DFT results

- gas-phase dissociative ionization e⁻ + SnMeBr2 → SnMeBr⁺ + Br + 2 e⁻: r2SCAN-D4//ωB97X-D3(BJ) (remark: not checked against measurements) thermochemical onset at 0 K 10.49 eV
- gas-phase dissociative electron attachment e⁻ + ZrCl3(OSiMe3) → ZrCl2(OSiMe3)⁻ + Cl: ωB97M-V//ωB97X-D3(BJ) (remark: not checked against measurements) thermochemical onset at 0 K 3.93 eV
- dissociative (e,2e) reaction of gas-phase C5F12 leading to atomic F and rearranged CF3CF2CFCF2CF3⁺, parent molecule: perfluoropentane: B2GP-PLYP-D3(BJ)//ωB97X-D3(BJ) (remark: this method's mean absolute error is over its lab check's limit) thermochemical onset at 0 K 14.10 eV
- polar dissociation of an isolated BiH2 molecule to BiH⁺ and H⁻ by electron impact: ωB97M-V//ωB97X-D3(BJ) (remark: not checked against measurements) thermochemical onset at 0 K 9.42 eV
- dissociative electron capture by gaseous RhF4 to give RhF3⁻ and atomic fluorine: PBE0-D3(BJ)//ωB97X-D3(BJ) (remark: not checked against measurements; a ground state's spin is unsure) thermochemical onset at 0 K -0.66 eV
- gas-phase dissociative ionization e⁻ + PMe2(NHMe) → PMe2⁺ + NHMe + 2 e⁻: B2GP-PLYP-D3(BJ)//ωB97X-D3(BJ) (remark: not checked against measurements) thermochemical onset at 0 K 11.06 eV
- gas-phase dissociative ionization e⁻ + TeH(SiMe3) → Te(SiMe3) + H⁺ + 2 e⁻: CCSD(T)//ωB97X-D3(BJ) (remark: not checked against measurements) thermochemical onset at 0 K 16.34 eV
- gas-phase dissociative electron attachment e⁻ + MoEtCl3 → MoCl3 + C2H5⁻: CCSD(T)//ωB97X-D3(BJ) (remark: not checked against measurements) thermochemical onset at 0 K 2.43 eV
- polar dissociation of an isolated FeI(CO) molecule to Fe(CO)⁺ and I⁻ by electron impact: r2SCAN-D4//ωB97X-D3(BJ) (remark: not checked against measurements) thermochemical onset at 0 K 7.70 eV
- gas-phase ion-pair formation e⁻ + CrMe2 → CrMe⁺ + CH3⁻ + e⁻: r2SCAN-D4//ωB97X-D3(BJ) (remark: not checked against measurements) thermochemical onset at 0 K 9.59 eV
- gas-phase dissociative electron attachment e⁻ + MoCpCl(CO)2 → MoCp(CO)2⁻ + Cl: B2GP-PLYP-D3(BJ)//ωB97X-D3(BJ) (remark: not checked against measurements; a ground state's spin is unsure) thermochemical onset at 0 K 2.14 eV
- gas-phase dissociative ionization e⁻ + MoMeCl → MoMe⁺ + Cl + 2 e⁻: r2SCAN-D4//ωB97X-D3(BJ) (remark: not checked against measurements) thermochemical onset at 0 K 11.60 eV
- gas-phase dissociative ionization e⁻ + tBuNH2 → CH3C(CH2)(CH3)NH2 + H⁺ + 2 e⁻, parent molecule: tert-butylamine: B2GP-PLYP-D3(BJ)//ωB97X-D3(BJ) (remark: this method's mean absolute error is over its lab check's limit) thermochemical onset at 0 K 17.81 eV
- electron ionization of gaseous Ni(CO)(PH3) with neutral loss of Ni(CO) to leave PH3⁺ and 2 free electrons: ωB97M-V//ωB97X-D3(BJ) (remark: not checked against measurements) thermochemical onset at 0 K 11.27 eV
- gas-phase dissociative ionization e⁻ + ZnMe(OAc) → Zn(OAc) + CH3⁺ + 2 e⁻: PBE0-D3(BJ)//ωB97X-D3(BJ) (remark: not checked against measurements) thermochemical onset at 0 K 13.03 eV
- gas-phase dissociative ionization e⁻ + dmap → (CH3)2NCH2CHO + CH3⁺ + 2 e⁻, parent molecule: 1-dimethylamino-2-propoxyl radical: PBE0-D3(BJ)//ωB97X-D3(BJ) (remark: not checked against measurements) thermochemical onset at 0 K 10.63 eV